Calculations on NaIrF6 [R-3, No. 148] with r²SCAN+rVV10 yield a magnetic moment of 0.25 Bohr magnetons per atom.
With GGA-PBEsol, we obtain for ordered La3GeSe0.5S1.5 [C2, No. 5] a V/N of 26.7 Å³ per atom.
With PET-OMat-S (machine-learned potential), we obtain for AgTlGeSe4 [I-4] a lowest zone-center optical phonon frequency (negative if imaginary) of 42.97 cm^-1.
With WC, we obtain for CuAu-ordered copper indium sulfide [P-4m2, No. 115] (+1% isotropic strain within the (001) plane) an elastic strain energy of 0.767 meV/atom and an average in-plane normal stress (+ tensile, − compressive) of 0.757 GPa.
With GGA-PBEsol, we obtain for BaZnSi2N4 [I-4, No. 82] a hole effective mass (harmonic mean over directions) of 1.295 m₀.
With GGA-PBEsol, we obtain for Ca2SnTe3 [Immm, No. 71] ([010] axis strained uniaxially by +2%) a lowest zone-center optical phonon frequency (negative if imaginary) of 31.12 cm^-1.
With mBEEF, we obtain for Pb4GeSn3 [Cmm2] (+3.6% uniaxial strain along [001]) a DOS within ~0.2 eV of E_F of 0.203 states/eV per atom.
With PBE0, we obtain for ordered In0.4Ga0.6P0.8Sb0.2 [R3m, No. 160] (under biaxial strain of +1.6% in the (0001) plane, other dimensions fixed) a calculated electronic band gap of 0.91 eV.
Calculations on Ba2Se3 [I41md] with PET-OMat-S (machine-learned potential) yield a formation energy per atom of -1.58 eV atom⁻¹.
With optB88-vdW, we obtain for GaBNP [P3m1, No. 156] (-2.4% isotropic strain within the (0001) plane) a CBM effective mass of 0.25 m₀.
With vdW-DF3-opt1, we obtain for Ag2ZnSnS3Se [Cm, No. 8] a formation energy per atom of -0.41 eV atom⁻¹.
With r²SCAN+rVV10, we obtain for MgZrN2 [R-3m] (-3% biaxial strain in the (0001) plane, other dimensions held) an elastic strain energy of 38.80 meV/atom and an average in-plane normal stress (+ tensile, − compressive) of -19.03 GPa.